First-principles data

ZrNiGa [P63/mmc]
functional: HISS+SOC
DOS within ~0.2 eV of EF: 0.571 states/eV per atom

Ta2WVTe8 [P3m1], under biaxial strain of -0.8% in the (0001) plane
functional: PBEsol+DMFT
max. long-lived d moment (PM state): 0.828 μB
highest instantaneous on-site magnetic moment of the d electrons: 2.031 μB
quasiparticle mass enhancement factor m*/mb: 1.334

Mg2ZrPbO6 [R3], +1% biaxial strain in the (0001) plane
functional: r2SCAN
electron effective mass m*: 0.58 m0

C6H8N2O2Se [P21/c]
functional: r²SCAN+D3(BJ)
remark: doubtful
harmonic mean of the directional hole effective masses: 4.399 m0

Sb2AsTe [R-3m], on the lattice of Bi2AsTe
functional: LDA
theoretical band-gap energy: 0.0 eV

MgPd6Al [P4/mmm]
functional: PBEsol
ΔHf: -0.5 eV/atom

Ti5Mo4Ir [P4/mmm]
functional: PBEsol
remark: without LO-TO splitting
top zone-centre optical mode: 318 cm-1

C18H12Br4 [P-1]
functional: LC-ωPBE
theoretical band-gap energy: 6.5 eV

LiMnBiO [Pmma]
functional: r2SCAN
cell volume per atom: 18 Å³/atom

Ni5Al3 [Cmmm]
functional: r2SCAN
cell volume per atom: 11 Å³/atom

Sc2Rh4ZnAl [P4/mmm]
functional: MACE-MPA-0 (machine-learned potential)
cell volume per atom: 15 Å³/atom

MgTaCo2 [Fm-3m], at the lattice parameters of MgTaIr2
functional: r2SCAN
average nearest-neighbor distance: 2.722 Å
Co-site bond length averaged over the 8 nearest neighbours: 2.722 Å

Mn2RhSe4 [C2/m], spin-parallel state
functional: AM05
cell volume per atom: 18 Å³/atom

PbC2O4 [C2/c], under biaxial strain of +0.8% in the (010) plane
functional: rev-vdW-DF2
cell volume per atom: 13 Å³/atom

TiMoCN [R3m]
functional: r2SCAN
DOS within ~0.2 eV of EF: 0.367 states/eV per atom
mean carrier speed at the Fermi energy: 5.506 10⁵ m/s

Nb6V [R-3], under biaxial strain of +1.5% in the (0001) plane
functional: r2SCAN
theoretical band-gap energy: 0.0 eV

SnPbGe2 [Pmc21]
functional: r2SCAN
cell volume per atom: 30 Å³/atom

C10H22 [P-1], at 1.5 gigapascals
functional: mBJ
remark: doubtful
harmonic mean of the directional hole effective masses: 4.243 m0

Mg2Al2O5 [P63/mmc]
functional: HSE06
electron effective mass m*: 0.36 m0

LuHgSn2 [P4/nmm]
functional: r2SCAN
DOS within ~0.2 eV of EF: 0.430 states/eV per atom

Cu2MgCl4 [Aem2]
functional: HSE06
theoretical band-gap energy: 2.9 eV

Zr2S3Se [Fmm2]
functional: HSE06+D3(BJ)
theoretical band-gap energy: 0.0 eV

In3Al2Sb2As3 [Imm2], under biaxial strain of +1% in the (010) plane
functional: PBEsol
theoretical band-gap energy: 0.0 eV

LaCuPb [P63mc]
functional: r2SCAN
DOS within ~0.2 eV of EF: 0.193 states/eV per atom